## FeO(OH) (space group Pna21)
DFT-r2SCAN results
density: 4.51 g/cm³
energy above competing phases: 21 meV/atom
cohesive energy: 4.60 eV/atom
measured: FeO(OH) (goethite, Pnma): density 4.3 g/cm³ (specific gravity)

## YCu₂O₄ (space group No. 15), element: Li
the filling of voids (a learned potential's choice of filling) results
Li atoms taken up per formula unit: 2